Simulation summary

Sn2Ge3Si3 (Amm2) was studied in DFT (LDA) (remark: doubtful: the k-points may have missed a band edge, or a crossing of bands), where its theoretical highest occupied to lowest unoccupied eigenvalue gap equals 0.044 eV.
The point defect Ga_Au in Sr2Pt3AuSi4 (P-4m2, No. 115) (sublattice concentration 1/4) was studied in DFT (r2SCAN), where its substitution energy equals 0.04 eV.